Task: estimate the RPBE result for monoclinic Li2FeCr3O8(001) (#12) (remark: on (001), nearest to Fe).
Answer: DFT-RPBE CO2 dissociation barrier relative to the adsorbed molecule 1.33 eV, DFT-RPBE CO2 dissociation barrier starting from the gas-phase molecule 1.09 eV, dissociative chemisorption energy of CO2 with fragments on neighbouring sites at the RPBE level 0.72 eV and ETS for CO2 dissociation in RPBE 1.09 eV